Computed values

r2SCAN predicts that a (112)-oriented surface of GdCoIn₅ (P4/mmm) has a molecular H₂O adsorption energy (DFT, r2SCAN) of -0.81 eV.
r2SCAN predicts that a (101)-oriented surface of TbCoGe (Pnma) has a molecular H₂O adsorption energy (DFT, r2SCAN) of -0.89 eV.
r2SCAN predicts that a (201̄)-oriented surface of RbHf₅Te₈ (C2/m) has a molecular H₂O adsorption energy (DFT, r2SCAN) of -0.72 eV.
r2SCAN gives a (221)-oriented surface of Mn₅Ga₃ (Cmmm) a molecular H₂O adsorption energy (DFT, r2SCAN) of -0.53 eV.
r2SCAN predicts that a (001)-oriented surface of gamma-TiCu (P4/nmm) has a molecular H₂O adsorption energy (DFT, r2SCAN) of -0.43 eV.
r2SCAN predicts that a (100)-oriented surface of ZrTi₇N₈ (Fm3̄m) has a molecular H₂O adsorption energy (DFT, r2SCAN) of -0.63 eV.
r2SCAN predicts that a (145̄0)-oriented surface of Mn₄Co₃ (R3̄) has a molecular H₂O adsorption energy (DFT, r2SCAN) of -0.51 eV.
r2SCAN predicts that the (131) surface of Ti2ZnGa3 (Cmmm) has a molecular H₂O adsorption energy (DFT, r2SCAN) of -0.76 eV.
r2SCAN gives a (0001)-oriented surface of hexagonal Mn₃Ge (P6₃/mmc) a molecular H₂O adsorption energy (DFT, r2SCAN) of -0.36 eV.
r2SCAN gives a (0001)-oriented surface of Zr₅As₂Te₄ (R3̄m) a molecular H₂O adsorption energy (DFT, r2SCAN) of -0.09 eV.
r2SCAN predicts that the (31-2) surface of Ta2Nb3C4 (C2/m) has a molecular H₂O adsorption energy (DFT, r2SCAN) of -0.71 eV.
r2SCAN gives the (0001) surface of Ru3Ir (P63/mmc) a molecular H₂O adsorption energy (DFT, r2SCAN) of -0.55 eV.
r2SCAN predicts that a (101)-oriented surface of La₅Te₅S₂ (C2/m) has a molecular H₂O adsorption energy (DFT, r2SCAN) of -0.83 eV.
r2SCAN predicts that a (101)-oriented surface of TiOsGe (Ima2) has a molecular H₂O adsorption energy (DFT, r2SCAN) of -0.99 eV.
r2SCAN gives a (0001)-oriented surface of Nb₇Ni₆ μ phase a molecular H₂O adsorption energy (DFT, r2SCAN) of -0.94 eV.
r2SCAN predicts that the (10-12) surface of Hf2ZrC3 (P-3m1) has a molecular H₂O adsorption energy (DFT, r2SCAN) of -0.71 eV.
r2SCAN predicts that a (201)-oriented surface of TiMo₂B₂ (P4/mbm) has a molecular H₂O adsorption energy (DFT, r2SCAN) of -0.96 eV.
r2SCAN gives a (001)-oriented surface of ZrPt₂Cu (Pmmn) a molecular H₂O adsorption energy (DFT, r2SCAN) of -0.63 eV.
r2SCAN predicts that a (100)-oriented surface of mullite-type Bi₂Fe₄O₉ has a molecular H₂O adsorption energy (DFT, r2SCAN) of -0.92 eV.
r2SCAN gives a (100)-oriented surface of Ti₅GaSb₂ (I4/mcm) a molecular H₂O adsorption energy (DFT, r2SCAN) of -1.18 eV.
r2SCAN predicts that a (101)-oriented surface of TiCoSi (Pnma) has a molecular H₂O adsorption energy (DFT, r2SCAN) of -1.07 eV.
r2SCAN predicts that a (100)-oriented surface of MgZr₃N (Pm3̄m) has a molecular H₂O adsorption energy (DFT, r2SCAN) of -0.72 eV.
r2SCAN predicts that a (001)-oriented surface of Nb₂Te (C2/m) has a molecular H₂O adsorption energy (DFT, r2SCAN) of -0.59 eV.
r2SCAN gives a (110)-oriented surface of Zr₃Ru₄In (Im3̄m) a molecular H₂O adsorption energy (DFT, r2SCAN) of -0.88 eV.
r2SCAN gives a (001)-oriented surface of In₅S₇ (C2/m) a molecular H₂O adsorption energy (DFT, r2SCAN) of -0.65 eV.